{"compound": "low-density a-InGaZnO4 (ρ = 5.53 g/cm³)", "system": "Zn atom (bonded to 4 O at 1.91 to 2.09 Å), defect-free, melt-quenched sample 3", "method": "HSE06 on r2SCAN geometries", "remark": "such values missed their lab check; a learned potential made the glass; the sign means little, as η is near 1", "quadrupole coupling C_Q of ⁶⁷Zn [MHz]": 28.4}